Y4P3Se (I4/mmm)
functional: r2SCAN
density: 4.74 g/cm³
energy above competing phases: 9 meV/atom
cohesive energy: 5.62 eV/atom
states at Fermi level: 0.20 per eV per atom

Hf3NaN4 (Pm-3m, No. 221)
functional: r2SCAN
density: 11.14 g/cm³
energy above competing phases: 122 meV/atom
cohesive energy: 6.52 eV/atom
states at Fermi level: 0.12 per eV per atom

SnTe5 (P2/m, No. 10)
functional: r2SCAN+rVV10
density: 6.51 g/cm³
energy above competing phases: 42 meV/atom
cohesive energy: 2.72 eV/atom
states at Fermi level: 0.40 per eV per atom

SnPd2Ba2 (Fdd2, No. 43)
functional: r2SCAN
density: 7.05 g/cm³
energy above competing phases: -17 meV/atom
cohesive energy: 3.86 eV/atom
states at Fermi level: 0.07 per eV per atom

Pt3Pd3Ti2 (P63/mmc, No. 194)
functional: r2SCAN
density: 13.93 g/cm³
energy above competing phases: 15 meV/atom
cohesive energy: 5.65 eV/atom
states at Fermi level: 0.20 per eV per atom

Ca3YPd4 (Pm)
functional: r2SCAN
density: 5.74 g/cm³
energy above competing phases: -9 meV/atom
cohesive energy: 4.09 eV/atom
states at Fermi level: 0.33 per eV per atom

PdV6Ge (Pm-3, No. 200)
functional: r2SCAN
density: 7.32 g/cm³
energy above competing phases: 27 meV/atom
cohesive energy: 4.73 eV/atom
states at Fermi level: 1.14 per eV per atom

Sr3Ge2O7 (I4/mmm, No. 139)
functional: r2SCAN
density: 5.93 g/cm³
energy above competing phases: 76 meV/atom
cohesive energy: 5.33 eV/atom

tetragonal thallium monoselenide (I4/mcm, No. 140)
functional: r2SCAN+rVV10
density: 8.29 g/cm³
energy above competing phases: -23 meV/atom
cohesive energy: 2.88 eV/atom
measured: density 8.15 g/cm³ (tetragonal)

NaVHP2O8 (Pc, No. 7)
functional: r2SCAN+U
density: 3.13 g/cm³
energy above competing phases: 62 meV/atom

Ni2CoTa (Amm2, No. 38)
functional: r2SCAN
density: 12.50 g/cm³
energy above competing phases: 12 meV/atom
cohesive energy: 5.72 eV/atom
states at Fermi level: 0.21 per eV per atom

AlGaSb2 (I-42d, No. 122)
functional: r2SCAN+rVV10
density: 4.90 g/cm³
energy above competing phases: 3 meV/atom
cohesive energy: 3.31 eV/atom